Calculated properties

With TM, we obtain for the (010) surface of MgCd4SeTe4 (Cm) (6.8 Å film) an EA of 3.64 eV.
With MS-PBEl, we obtain for the (100) surface of Sr2Cu2ZnO2S2 (I4/mmm) (4.0 Å film) an EA of 1.62 eV.
With r2SCAN meta-GGA, we obtain for the (010) surface of Sc2GaAlN4 (C2/m) (7.7 Å film) an EA of 2.73 eV.
Calculations on the (100) surface of Zn5S2SeTe2 (I-4m2) (6.1 Å film) with HSE06 hybrid DFT yield an EA of 3.41 eV.
With GGA-PBEsol, we obtain for the (010) facet of Cd$_{2}$MgSTe$_{2}$ (No. 8) (8.8 Å thick film) an EA of 3.82 eV.
Calculations on the (11-20) facet of NiAs-type magnesium telluride (No. 194) (10.5 Å thick film) with DFT-LDA yield an EA of 4.51 eV.
Calculations on the (001) facet of PbBa$_{2}$F$_{6}$ (No. 71) (19.2 Å thick film) with HISS yield an EA of 0.42 eV.
Calculations on the (11-20) surface of MgPbSnSe3 (P3m1) (10.3 Å film) with HISS yield an EA of 3.67 eV.
Calculations on a two-dimensional crystal of Zr$_{3}$Hf$_{2}$S$_{7}$Se$_{3}$ (No. 8) (1-layer-thick film) with r2SCAN+rVV10 yield an EA of 5.16 eV.
With HSE06 hybrid DFT, we obtain for a sheet of HfSeTe (remark: doubtful) an EA of 4.68 eV.
With HSEsol, we obtain for the (10-11) facet of SnGe (No. 194) (10.9-Å-thick slab passivated with hydrogen) (remark: doubtful: this k-mesh is coarse for a metal) an EA of 3.65 eV.
With GGA-PBEsol, we obtain for the (10-10) facet of CrLiRb$_{2}$Br$_{6}$ (No. 164) (18.9 Å thick film) an EA of 3.76 eV.